{"compound": "Fe6NiRh", "space_group": "Cmmm", "method": "r²SCAN", "L* value": 79, "CIELAB a*": 1, "CIELAB b*": 2, "C* (CIELAB color)": 2}
{"compound": "Y5PS4", "space_group": "I4/m", "method": "r²SCAN", "L* value": 78, "CIELAB a*": 9, "CIELAB b*": 76, "C* (CIELAB color)": 76}
{"compound": "Zr4GaGe", "space_group": "I422", "method": "r²SCAN", "L* value": 75, "CIELAB a*": 2, "CIELAB b*": -1, "C* (CIELAB color)": 2}
{"compound": "MgZr2Ir3", "space_group": "P4/mmm", "method": "r²SCAN", "L* value": 77, "CIELAB a*": 4, "CIELAB b*": 4, "C* (CIELAB color)": 6}